Within r²SCAN+rVV10, perovskite SrHfO3 with 2 Na for Sr and 1 O vacancy in 8 formula units (lowest arrangement found, stress-free, space group Pm) (remark: not checked against measurements) is found to have a Na effective coordination number of 5.3, a largest deviation of Na from its ideal lattice site of 0.35 angstrom, an average Hf–ligand bond length of 2.063 angstrom, a smallest nearest-neighbor distance around Hf of 1.932 angstrom, a Hf effective coordination number of 5.7 and a largest deviation of Hf from its ideal lattice site of 0.22 angstrom.

Within r²SCAN+rVV10, perovskite-type SrTiO3 in which sodium replaces 1 of the strontium atoms and tantalum replaces 1 of the titanium atoms in 8 formula units (one special quasirandom structure, stress-free, monoclinic Cm) (remark: not checked against measurements) is found to have a Na effective coordination number of 10.3, a largest deviation of Na from its ideal lattice site of 0.19 angstrom, an average Ti–ligand bond length of 1.947 angstrom, a smallest nearest-neighbor distance around Ti of 1.866 angstrom, a Ti effective coordination number of 5.8 and a largest deviation of Ti from its ideal lattice site of 0.12 angstrom.

Within r²SCAN+rVV10, polar orthorhombic (Pca21) ZrO2 with Na on 6.25% of the cation sites and compensating vacancies on 4.69% of the O sites (stress-free, one quasi-random Zr30Na2O61 cell) is found to have an effective coordination number of sodium of 5.3, a mean bond distance of Na to its bonded neighbours of 2.350 angstrom, an effective coordination number of zirconium of 6.5, a mean bond distance of Zr to its bonded neighbours of 2.134 angstrom, an effective coordination number of oxygen of 3.3 and a mean bond distance of O to its bonded neighbours of 2.138 angstrom.